When an ordered alloy with P on 1 of 8 As sites in GaAs (F-43m) (neutral Ga8As7P cell of symmetry F-43m, in tension along [111], other stresses relaxed) is calculated with r2SCAN, the separation of the gallium–phosphorus neighbours most extended by the load at 12.5% applied tensile strain is 2.692 Å, the separation of the gallium–phosphorus neighbours most extended by the load at 15% applied tensile strain is 2.806 Å and the separation of the gallium–phosphorus neighbours most extended by the load at 17.5% applied tensile strain is 2.935 Å. When a slab model of the tetragonal ZrO2 (112) surface (P42/nmc, free-standing, 10 cation layers) (indices based on a 3.6 × 3.6 × 5.2 Å unit cell, bare surfaces) is calculated with PBEsol on r2SCAN+rVV10 geometries (remark: not checked against measurements), the γ_surf (mean of both faces) is 1.56 J m-2, the energy difference E − Em (m: bulk monoclinic P21/c phase) is 439.6 meV per cation, the energy of the parent bulk crystal relative to the bulk monoclinic (P21/c) phase is 78.7 meV per cation and the absolute electrostatic potential energy difference between the vacuum regions on either side of the slab is 0.00 eV. We ran PBEsol ΔSCF on r2SCAN+rVV10 geometries on an F atom (in CF; bonded to C) of reacted CF2 (split into CF (on Co and Si) and F (on Si)) on clean CoSi2(111) surface with Si–Co–Si trilayer termination (θ = 0.91 nm⁻²) (remark: not checked against measurements; other products may be lower) and found that its F 1s XPS chemical shift referenced to F bonded to C in the free CF2 molecule after addition of the adsorbate-free surface's work function is -5.50 eV. When the gas-phase dissociative electron attachment e⁻ + GeMe3(OCH2CF3) → GeMe2(OCH2CF3) + CH3⁻ is calculated with r2SCAN-D4//ωB97X-D3(BJ) (remark: not checked against measurements), the 0 K thermochemical threshold energy is 3.27 eV. When the reaction O-H* + Hf(OtBu)4 → O-Hf(OtBu)3* + tBuOH (Hf(OtBu)4 = tetrakis(tert-butoxo)hafnium) on OH-terminated amorphous Al2O3 (7.2 OH nm⁻²) (10 Pa gas pressure, 2.22 nm² cell) is calculated with transition-state theory on HSE06-D3(BJ)//r2SCAN+rVV10 (remark: r2SCAN+rVV10 missed its lab check on sticking probabilities; an approximate top, which may be no true saddle; includes a surface proton's move; one patch of a glass that a learned potential made; other bonds change too; the slab has a lower form), the log10 of the site-normalized net reaction rate in s⁻¹ at 150 °C, with competing channels neglected is 4.1, the log10 of the site-normalized net reaction rate in s⁻¹ at 250 °C, with competing channels neglected is 4.0, the log10 of the site-normalized net reaction rate in s⁻¹ at 350 °C, with competing channels neglected is 4.0 and the log10 of the site-normalized net reaction rate in s⁻¹ at 450 °C, with competing channels neglected is 3.7. When a surface O atom (bonded to Si, and to Hf of the adsorbate; 0.2 Å above the adsorbate-free surface's top heavy atom) beside reacted Hf(NEt2)4 (turned into C16H41HfN4 (with H from the slab, on O)) on α-cristobalite SiO2(101) with 4.9 single silanols per nm² (coverage 0.61 per nm²) is calculated with r2SCAN on r2SCAN+rVV10 geometries (remark: other products may be lower), the ground-state Bader charge of O is -1.53 e and the Bader atomic charge q(O) in the core-hole final state, hole charge counted is -0.86 e. We ran PBEsol on HSE06 geometries on the point defect Ni_In in c-indium oxide (charge -1, spin 1, on the In site with 6 O at a mean 2.18 Å, about S6 symmetry, nucleus: In with 6 O at 2.17 to 2.19 Å, 5.08 Å from the atom with the most spin, mean of 6 alike) (remark: the isotropic part lacks core polarization) and found that its isotropic hyperfine coupling constant a_iso for ¹¹⁵In is -18.7 MHz and its axial hyperfine parameter b for indium-115 (with A∥ = a + 2b) is 0.09 MHz. We ran ωB97M-V//ωB97X-D3(BJ) on the Pt(CO)3⁺ + NH3 dissociation channel of isolated Pt(CO)3(NH3)⁺ (remark: not checked against measurements) and found that its ΔE_diss(0 K) is 1.20 eV. We ran r2SCAN on r2SCAN+rVV10 geometries on a free-standing (100) film of 8 cation layers cut from tetragonal (P42/nmc) HfO2 (indexed on a 3.6 × 3.6 × 5.2 Å cell, with 1 × (O replaced by 2 F) on each face per 37 Å² cell) (remark: not checked against measurements; it may have no barrier to the lower form; rough, as the bare film leaves this phase; only metastable) and found that its E(products) − E(reactants) per O replaced by 2 F when the clean slab reacts with HF and liberates H2O is -2.241 eV. We ran PBEsol ΔSCF on r2SCAN+rVV10 geometries on a C atom (in C4H4S; bonded to H and C, and to 2 Rh of the surface) of reacted thiophene (rearranged) on adsorbate-free Rh(111) (θ = 1.01 nm⁻²) (remark: not checked against measurements; other products may be lower) and found that its core-level C 1s binding-energy shift (relative to C bonded to H, C and S in gaseous thiophene, after adding the adsorbate-free surface's work function) is -1.82 eV. We ran r2SCAN + T-matrix and Boltzmann transport on the point defect Ca_Ga in indium gallium zinc oxide (R3m, #160) (ordered host, 1×10²⁰ defects per cm³ in charge state -1, at 300 K, within the RTA, excluding free-carrier scattering) (remark: this method missed its lab check on dopants that give free carriers; the defect's scattering is probably a little low; the real, disordered material conducts heat much less well) and found that its frequency below which phonons carry 50% of the heat is 1.6 THz and its phonon mean-free-path threshold below which 50% of heat conduction occurs is 230 nm. When the O_i-H_i associate in HZO (Pc, #7) (polar orthorhombic phase, Hf and Zr in alternate (001) planes, charge +1, at a 3-fold site of O, C1 symmetry, atom: the defect's H, with 1 O and 1 Hf as neighbours) is calculated with r2SCAN, the highest local vibrational mode (LVM) frequency with only this atom allowed to move is 3519 cm-1, the Einstein-oscillator wavenumber ν̃_E for one atom vibrating along its second-stiffest axis in an otherwise rigid lattice is 920 cm-1 and the lowest principal Einstein frequency of the atom with the rest of the lattice held fixed is 782 cm-1. When gas-phase negative ion formation via e⁻ + SiF2Cl → SiF2 + Cl⁻ is calculated with B2GP-PLYP-D3(BJ)//ωB97X-D3(BJ) (remark: not checked against measurements), the 0 K thermochemical threshold energy is -0.88 eV. When the point defect Mn_i in 2H-tungsten diselenide is calculated with r2SCAN+rVV10 with HSE06 band edges (remark: a lower state may be missing; a charge may not be stable; such peaks were too low in GaN), the PL peak position for radiative hole capture by the +1 charge state is 0.97 eV. When the addition reaction OsO4 + Si2H6 → OsO2(SiH3O)2 in the gas phase is calculated with transition-state theory with Eckart tunneling on ωB97M-V//ωB97X-D3(BJ) (remark: not checked against measurements; may be far slower at low pressure), the log₁₀ of the rate coefficient in cm³ molecule⁻¹ s⁻¹ at 100 °C in the high-pressure limit is -24.0, the log₁₀ of the rate coefficient in cm³ molecule⁻¹ s⁻¹ at 200 °C in the high-pressure limit is -21.9, the log₁₀ of the rate coefficient in cm³ molecule⁻¹ s⁻¹ at 300 °C in the high-pressure limit is -20.4 and the log₁₀ of the rate coefficient in cm³ molecule⁻¹ s⁻¹ at 400 °C in the high-pressure limit is -19.4. We ran optB88-vdW//rev-vdW-DF2 on Al(CH3CH(CH2)CH3)2(CH2CHCH2) adsorbed on Al/Ni-terminated NiAl(110) (remark: the same calculation in rev-vdW-DF2 missed its lab check; some starts fell apart, so it may be short-lived) and found that its Ead (negative = bound) is -1.55 eV and its E_form (ref. Al(s), CH4(g), H2(g)) is 6.69 eV. When H2 adsorbed on amorphous Si3N4 with 4.3 NH2 and 4.3 NH per nm², carrying the product of N-H* + MoOF4 → N-MoOF3* + HF (1.16 nm² cell) is calculated with r2SCAN+rVV10 (remark: one patch of a glass that a learned potential made; the slab has a lower form), the shortest H–F distance between the molecule and the surface (H in the molecule, F in the surface) is 2.53 Å and the sum of the Bader net atomic charges over the adsorbed molecule is 0.00 e. We ran rev-vdW-DF2 on r2SCAN+rVV10 geometries on single Bi atom on Se-deficient freestanding monolayer 1H-WSe2, one Se atom removed from the top surface (remark: not checked against measurements) and found that its energy barrier for penetration through the sheet from above, measured from the landing site is 7.41 eV and its permeation barrier through the sheet from the lower side, relative to the adsorption site where the atom lands is 4.74 eV. We ran PBEsol on the (50-52) twin boundary in WC-type WC (remark: not checked against measurements) and found that its W_sep is 4.72 J m-2. When the reaction Si-O + H2 → Si-H + H-O of one molecule with one Si-O bond in borophosphosilicate glass with three B and two P to 14 Si (modelled as Si28B6P4O75) (at one 1.62 Å bond picked as typical, with the attacked Si bonded to 4 O, and the leaving O to 2 Si at an angle of 143° to the bond) is calculated with transition-state theory on r2SCAN+rVV10 (remark: not checked against measurements; the glass is a bond-switching model; a higher saddle may lie on the way; no tunnelling or back reaction), the log10 of the pre-exponential factor in s⁻¹ at 900 °C, including the zero-point contribution is 11.3. We ran r2SCAN + T-matrix on the point defect La_Al in zinc-blende aluminum arsenide (uncharged) (remark: not checked against measurements) and found that its phonon frequency at the scattering resonance is 1.0 THz. We ran r2SCAN on an O atom (bonded to 3 In and 1 Ga at 2.12 to 2.29 Å) in amorphous In-Ga-Zn-O (In:Ga:Zn = 4:2:3) (non-defective cell, melt-quench realization 3) (remark: such values missed their lab check; a learned potential made the glass) and found that its ¹⁷O quadrupole coupling constant (C_Q) is 2.18 MHz and its asymmetry parameter η of the electric field gradient tensor is 0.41. We ran HSE06 on an O vacancy near the interface of amorphous Al2O3 on amorphous InGaZnO4 (5.1 Å into the amorphous Al2O3 from interface 2) (remark: one site in one model; shallow levels aren't counted; includes a wider rearrangement of the stack; a lower structure may be missing) and found that its equilibrium charge state over the entire bandgap of amorphous InGaZnO4 is 2 e. When the aqueous half-reaction [Cr(OH)(H2O)5]²⁺ + H⁺ + e⁻ ⇌ [Cr(H2O)6]²⁺ is calculated with r2SCAN-D4/SMD//B3LYP-D4 with no outer waters (remark: the same calculation in ωB97M-V/SMD missed its lab check; the method's mean absolute error on like measurements is 0.26 V), the E⁰ vs. standard hydrogen electrode is -0.41 V. When CH2NH2(ad) → CHNH2(ad) + H(ad) on β-Mo2N(001) (Mo/N-terminated) is calculated with harmonic transition-state theory on rev-vdW-DF2 (remark: this method missed its lab check on barriers), the log10 of the backward rate constant in site⁻¹ s⁻¹ at 300 °C and unit coverages is 6.6. We ran transition-state theory on r2SCAN+rVV10 with PBEsol's prefactor on a single Ru adatom at an A step (with a square microfacet) of Pt(111) (remark: this method missed its lab check on barriers; the adatom is metastable, as it's lower once it enters or rearranges the surface; the slab's magnetism may be an artefact) and found that its per-path rate constant for interlayer hopping down the step at 25 °C is 1900 s⁻¹, its per-path rate constant for interlayer hopping down the step at 100 °C is 130000 s⁻¹, its per-path rate constant for interlayer hopping down the step at 250 °C is 1.7e+07 s⁻¹ and its per-path rate constant for interlayer hopping down the step at 400 °C is 2.4e+08 s⁻¹. We ran a collision-limit estimate on ωB97M(2)//PBE0-D3(BJ) on the gas-phase reaction Zr(CF3)(NMe2)3 → Zr(CF3)(NMe2)2 + NMe2 (remark: not checked against measurements; a species has a lower, rearranged form) and found that its log10 of the upper limit to the high-pressure-limit rate constant (s⁻¹) at 200 °C is -22.6, its log10 of the upper limit to the high-pressure-limit rate constant (s⁻¹) at 300 °C is -15.1 and its log10 of the upper limit to the high-pressure-limit rate constant (s⁻¹) at 400 °C is -9.8. When a Ga atom (bonded to 5 O; 2.71 Å from the defect) at interstitial H (charge +1; as a hydroxyl; nearest metals Ga at 2.4 Å, Zn at 2.5 Å, Ga at 2.7 Å, Ga at 2.8 Å and Zn at 2.8 Å) in amorphous Ga-Zn oxide (Ga:Zn = 2:1) is calculated with HSE06 on r2SCAN geometries (remark: such values missed their lab check; a learned potential made the glass), the ⁷¹Ga C_Q is -16.4 MHz. We ran r2SCAN-D4//PBE0-D3(BJ) on the gas-phase reaction InH2Me → InH2 + Me (remark: not checked against measurements) and found that its ΔH_diss(298 K) of the bond is 244.0 kJ/mol. We ran LC-ωPBE-D3(BJ)/SMD//B3LYP-D4 on the reaction of the HF2⁻ anion with Ge(OH)3–SiH3 (model compound for SiGe) that cleaves the Ge–Si linkage in water (explicit solvation by 3 further H2O, 1 mol dm⁻³ etchant, by an associative mechanism) (remark: this method missed its lab check; the change with temperature is unreliable; ωB97M-V's barriers for Ge and SiGe are far above those from measured etch rates) and found that its log10 of the pseudo-first-order Eyring rate constant per bond in s⁻¹ at 80 °C and 1 mol/L etchant is -13.8. When Pt2CaGe2 (P4/nmm, #129) (cell and coordinates from the r²SCAN meta-GGA) is calculated with PBEsol + Boltzmann transport with a constant relaxation time (remark: the same calculation in r2SCAN missed its lab check on Hall coefficients for a constant mean free path; the mean Hall coefficient's sign depends on the scattering that is assumed; so anisotropic that a polycrystal's value can lie far from the mean), the ordinary Hall effect (OHE) coefficient in a weak a-axis magnetic field at 295 K (negative for electrons) is -0.294 ×10⁻¹⁰ m³/C, the low-field ordinary RH (295 K, H ∥ c) is -0.555 ×10⁻¹⁰ m³/C and the ordinary Hall coefficient R0 in the weak-field limit at 295 K, averaged over directions (negative for electron-like carriers) is -0.381 ×10⁻¹⁰ m³/C. When dissociative ionization of gaseous Mo(C4H6)(CO)4 by electron impact to give Mo(C4H6)(CO)3 + CO⁺ + 2 e⁻ (ligand: butadiene) is calculated with r2SCAN-D4//ωB97X-D3(BJ) (remark: not checked against measurements), the 0 K thermochemical threshold energy is 15.26 eV.